Calculated properties

crystal; case; functional; remark; reaction energy relative to isolated adsorbed species, without coadsorbate interactions [eV]
the reaction AlH(CH3)2* → Al(CH3)2* + H* on Al/Rh-terminated RhAl(110) precovered with 3.0 CH2CHCH2 per nm²; 1.01 nm² cell; r2SCAN+rVV10//rev-vdW-DF2; this method puts whole depositions too far uphill; -0.18
the reaction CH3OH* → CH2OH* + H* on Rh(111) precovered with 1.9 acac per nm²; 1.57 nm² cell, acac: acetylacetonate; optB88-vdW//rev-vdW-DF2; not checked against measurements; 0.33
the reaction Cu(hfac)2* → Cu(CF3C(O)CC(CF3)O)(hfac)* + H* on Al/Cu-terminated θ-CuAl2(101); hfac: hexafluoroacetylacetonate; RPBE//rev-vdW-DF2; "this method puts whole depositions too far uphill; a bond is so stretched that an adsorbate may be little more than its pieces; the surface itself rearranges"; 0.51
the reaction SiH4* → SiH3* + H* on Ni/Si-terminated NiSi(111) precovered with 1.3 iPr-amd per nm²; 1.54 nm² cell, iPr-amd: N,N'-diisopropylacetamidinate; RPBE//rev-vdW-DF2; "not checked against measurements; an adsorbed state may be short-lived"; -0.85